Calculated properties

Within HSE06, the (001) GdLuO3 surface (Pnma, #62) (2 O termination above O, from the bulk band edges) is found to have an electron affinity of 0.34 eV.